With optB88-vdW//rev-vdW-DF2, we obtain for the reaction Mo(NH2)Br* + H* → Mo(NH2)* + HBr* on Mo/N-terminated β-Mo2N(001) (remark: this method puts whole depositions too far uphill; the program warned about an electronic state) a reaction energy for separately adsorbed reactants and products of 2.67 eV.
With rev-vdW-DF2//r2SCAN+rVV10, we obtain for the reaction SiHCl* → Si* + HCl(g) (elimination from an adsorbed fragment; the group's Cl leaves with one of its own H atoms) bridging the two atoms of one dimer (Si and Si) on otherwise hydrogen-covered silicon (001)-(2×1) surface (2.36 nm² cell) (remark: not checked against measurements) a net reaction energy to the desorbed, separated products of 2.25 eV, a reaction energy to the adsorbed products, before desorption of 2.14 eV and an E$_{des}$ of the gaseous product of 0.11 eV.
With optB88-vdW//r2SCAN+rVV10, we obtain for the reaction Si2H6 → SiH2(SiH3)* + H* (opening one of the surface's Si-Ge bonds) on Cl/Si$_{0.5}$Ge$_{0.5}$(100)-(2×1) (two Cl per dimer, one on each atom) (1.22 nm² cell) (remark: not checked against measurements; one random arrangement of the alloy) an annealed-surface reaction energy, separated reactants to adsorbed products of 0.16 eV.
Calculations on the reaction H$_{2}$O* + F* → HF* + OH* on Mo(110) precovered with 10.7 F per nm² (1.12 nm² cell) with r2SCAN+rVV10//rev-vdW-DF2 (remark: not checked against measurements; the layer rearranges into a higher form than its reference, and a lower one may exist; an adsorbed state may be short-lived; the layer has a lower arrangement that the search missed) yield a reaction energy for separately adsorbed reactants and products of 0.20 eV.